TiTa5Sn2 (P-4m2, #115) | r2SCAN meta-GGA | D(E_F) with spin-orbit interaction 1.13 per eV per atom
La3Mg3PtAu2 (P-62m, #189) | r2SCAN meta-GGA | D(E_F) with spin-orbit interaction 0.79 per eV per atom
La6Au2NS (P2_1/c, #14) | r²SCAN+rVV10 | D(E_F) with spin-orbit interaction 0.78 per eV per atom
Sr3Pd2Sn3 (Cmcm, #63) | r2SCAN meta-GGA | D(E_F) with spin-orbit interaction 0.75 per eV per atom
Sc2Pt (Pnma, #62) | r2SCAN meta-GGA | D(E_F) with spin-orbit interaction 0.99 per eV per atom | cohesion energy calculated with SO coupling 5.44 eV/atom
SrAu3Ga (I4mm, #107) | r2SCAN meta-GGA | D(E_F) with spin-orbit interaction 0.42 per eV per atom
V3PtN (Pm-3m, #221) | r2SCAN meta-GGA | D(E_F) with spin-orbit interaction 0.40 per eV per atom | cohesion energy calculated with SO coupling 5.69 eV/atom
La4Bi2AsS (Imma, #74) | r²SCAN+rVV10 | D(E_F) with spin-orbit interaction 0.37 per eV per atom
Y2FeSn2 (C2/m, #12) | r2SCAN meta-GGA | D(E_F) with spin-orbit interaction 0.54 per eV per atom
MnRuIr2 (P4/mmm, #123) | r2SCAN meta-GGA | D(E_F) with spin-orbit interaction 0.82 per eV per atom | cohesion energy calculated with SO coupling 5.70 eV/atom
MoPd3Pt4 (I4/mmm, #139) | r2SCAN meta-GGA | D(E_F) with spin-orbit interaction 0.86 per eV per atom
TaNiAs2 (Pnma) | r2SCAN meta-GGA | D(E_F) with spin-orbit interaction 0.32 per eV per atom